Simulation summary

Task: estimate the r2SCAN+U result for NiGe(BO3)2 [#148].
Answer: E_hull 0.0 meV atom⁻¹ and crystal density 4.82 g/cm3

Task: estimate the DFT-r2SCAN result for La4ZnIn3 [#123].
Answer: average Bader volume of La 26.2 Å^3, average Bader volume of Zn 27.0 Å^3 and average Bader volume of In 35.7 Å^3